First-principles data

Ba2YTaF12 [C222, #21], uniaxially strained by -2% along [010] by GGA-PBEsol -> energy relative to the unstrained cell 0.812 meV/atom, uniaxial stress, positive in tension -0.739 GPa
CoB [Pnma, #62], -0.8% equibiaxial strain in (001) by PET-MAD-S 1.6 (machine-learned potential) -> energy relative to the unstrained cell 1.529 meV/atom, mean in-plane stress, positive in tension -4.093 GPa